Computed values

| Formula | Case | Functional | Remark | Quadrupole coupling C_Q of ¹⁷O [MHz] |
|---|---|---|---|---|
| amorphous indium gallium zinc oxide with an atomic ratio of In:Ga:Zn = 5:1:3 | O atom (bonded to 1 In and 2 Zn; to 2 In and 2 Zn without the defect; 3.23 Å from the defect) at interstitial H (charge -1; as a hydroxyl; nearest metals Zn at 2.7 Å, In at 2.8 Å, In at 2.8 Å, In at 2.8 Å and Zn at 2.9 Å) | HSE06 on r2SCAN geometries | such values missed their lab check; a learned potential made the glass; it may ionize in a larger cell; metals trap two of the electrons, and in HSE06 such forms are almost never as stable as charge +1; includes a lasting rearrangement of the glass; the sign means little, as η is near 1 | 4.21 |